{"compound": "Ge at the (10-13)[1-210] symmetric tilt grain boundary in hcp Ru", "system": "one solute atom per 0.67 nm²", "method": "PBEsol", "remark": "the same calculation in r2SCAN missed its lab check", "E_seg,min (from a bulk Ru substitutional site, negative if bound) [eV]": -0.79}